DFT results

| Crystal | Space group | Case | Method | Result |
|---|---|---|---|---|
| YNiCuSi2 | I-4m2 | - | r2SCAN meta-GGA | unit-cell parameter a 3.958 Å; c lattice constant 9.675 Å; D_calc 5.858 g cm⁻³; ⟨dNN⟩ 2.471 Å; shortest interatomic distance 2.328 Å |
| lanthanum ferrite | Pnma | S dopant on an O site (SO) (5-fold site), on 1 of 24 sublattice sites | r2SCAN meta-GGA | N(E) within ~0.4 eV of EF 0.249 states/eV per atom; electron spin polarization in an energy window around EF -70.75 %; maximum atom-resolved spin moment 3.887 Bohr magnetons |